{"compound": "Au₃Ge (gold germanide)", "space_group": "Pm3̄m, No. 221", "method": "r2SCAN", "formation energy [eV per atom]": 0.17}
{"compound": "Cd₄SeO₃", "space_group": "P4̄3m, No. 215", "method": "LAK", "calculated band gap [eV]": 0.00}